Calculated properties

r²SCAN+rVV10 gives a substrate-free ZrO2 film 6 cation layers thick, cut parallel to the (100) plane of the antipolar Pbca crystal (reference cell for hkl: 10.1 × 5.3 × 5.1 Å, adsorbate loading per face: 1 HF per 27 Å²) (remark: not checked against measurements) a mean Bader charge of the cations in cation layer 1, counted inward from the surface and averaged over the two faces of 2.66 e, a mean Bader charge of the cations in cation layer 2, counted inward from the surface and averaged over the two faces of 2.67 e and a mean Bader charge of the cations in cation layer 3, counted inward from the surface and averaged over the two faces of 2.68 e.
r²SCAN+rVV10 predicts that a free-standing (011) film of 5 cation layers cut from polar orthorhombic (Pmn21) HfO2 (indexed on a 3.4 × 5.1 × 3.8 Å cell, in-plane lattice relaxed, with areas as cut, bare, faces named by its polarization as cut) (remark: not checked against measurements; the film left that phase as it relaxed, and what it became depends on the search) has a mean Bader charge of the cations in cation layer 1 from the face the polarization points toward of 2.62 e, a mean Bader charge of the cations in cation layer 2 from the face the polarization points toward of 2.65 e, a mean Bader charge of the cations in cation layer 3 from the face the polarization points toward of 2.65 e, a mean Bader charge of the cations in cation layer 4 from the face the polarization points toward of 2.65 e and a mean Bader charge of the cations in cation layer 5 from the face the polarization points toward of 2.62 e.